Simulation summary

Crystal & Method & Result \\
\hline
cyclo[C(C)CHCHCHCH]* → cyclo[C(C)CCHCHCH]* + H* on Ru(0001) & rev-vdW-DF2 & C-H bond length in the transition state (breaking bond) 1.65 Å; ν‡ (magnitude of the imaginary frequency, fixed slab) 859 cm-1; net adsorbate charge at the transition state from Bader analysis -0.94 e; change in forward activation energy on including zero-point energy -0.17 eV \\
Mo(CH2CHCH2)* → Mo(CH2CHCH)* + H* on Mo(110) & rev-vdW-DF2 & C-H bond length in the transition state (breaking bond) 1.53 Å; ν‡ (magnitude of the imaginary frequency, fixed slab) 999 cm-1; net adsorbate charge at the transition state from Bader analysis -1.06 e; change in forward activation energy on including zero-point energy -0.15 eV \\
the reaction CH2CH* → C2H2* + H* on Rh(211) & rev-vdW-DF2 & C-H bond length in the transition state (breaking bond) 1.51 Å; ν‡ (magnitude of the imaginary frequency, fixed slab) 795 cm-1; net adsorbate charge at the transition state from Bader analysis -0.40 e; change in forward activation energy on including zero-point energy -0.19 eV \\
surface step CH2CHC* + O* → CH2CC* + OH* on the (211) face of iridium & rev-vdW-DF2 & C-H bond length in the transition state (breaking bond) 1.51 Å; H-O bond length in the transition state (forming bond) 1.25 Å; ν‡ (magnitude of the imaginary frequency, fixed slab) 1819 cm-1; net adsorbate charge at the transition state from Bader analysis -1.04 e; change in forward activation energy on including zero-point energy -0.17 eV \\